compound  space group  theory  density ρ [g/cm3]  formation energy with respect to competing phases [meV/atom]  atomization energy per atom [eV atom⁻¹]
tetragonal BeTe₂Zn  P4̄m2, #115  r²SCAN  5.36  19  2.95